Simulation summary

| Compound | Symmetry | Functional | Frequency of the lowest Γ-point optical mode (negative values denote imaginary frequencies) [cm-1] |
|---|---|---|---|
| ordered Si1.5Ge0.5C | Cc | DFT-PBEsol | 136.7 |
| Cd4ZnS3Se2 | Imm2 | Stillinger-Weber (force field) | 67.64 |
| PdBiSb | P-1 | DFT (LDA) | 53.04 |
| Ti2HfCN2 | P-3m1 | DFT-PBEsol | 134.7 |
| HfTaC2 | P4/mmm | PET-OMAD-S (machine-learned potential) | 152.3 |
| Ga2Al3As4Sb | R3m | MACE-MPA-0 (machine-learned potential) | 38.15 |
| Hf2TaC3 | P-3m1 | SevenNet-l3i5 (machine-learned potential) | 84.79 |
| HfZrTiN3 | Imm2 | PET-MAD-S 1.6 (machine-learned potential) | 139.6 |
| PtNiGeSi | Pmc21 | DFT-PBE | 61.55 |
| SrCdAlSi2 | P3m1 | PET-OMat-S (machine-learned potential) | 63.04 |
| Ga4AlBi5 | Imm2 | DFT-PBEsol | 30.74 |
| GaAlPSb | R3m | DFT-PBE | 70.33 |